Computed values

r²SCAN+rVV10//rev-vdW-DF2 predicts that the reaction MoO2(acac)2* → MoO(acac)2* + O* on Mo(110) precovered with 1.1 acac per nm² (1.75 nm² cell, acac: acetylacetonate) (remark: the same calculation in rev-vdW-DF2 missed its lab check on clean surfaces' barriers; the saddle has no imaginary mode on a rigid slab; the search may have missed a lower arrangement of the layer; the clean surface's value is doubtful) has a difference in gas-referenced transition-state energy between the covered and clean surfaces (covered − clean) of -0.01 eV.